Calculated properties

ZrSiC2 (P63mc) by PBEsol → electron effective mass m* 0.21 m_e
Pt4LaSi (Cmmm, No. 65) by AM05 → cell volume per atom 17.5 A^3/atom
Ni5PdFe2 (Pbam, No. 55), -1% (001) biaxial strain by N12 → total magnetic moment per atom 1.10 Bohr magnetons per atom
AlKS2 (C2, No. 5) by LDA → calculated electronic band gap 3.03 eV